Calculated properties

Compound & Space group & Functional & Theoretical Eg^dir [eV] \\
\hline
Al2O5Sn & No. 63 & HSE06 & 5.22 \\